1. monoclinic zirconium dioxide, Hf_Zr-Oᵢ associate, charge -1, spin 1/2, about C1 symmetry, nucleus: Zr with 8 O at 2.06 to 2.37 Å, 2.35 Å from the atom with the most spin: r2SCAN on HSE06 geometries (remark: this charge is never the stable one; the isotropic part lacks core polarization; in a test radical the isotropic part was over 25% off the all-electron value) b(⁹¹Zr) (axial hf coupling, A∥ = a + 2b) -0.35 MHz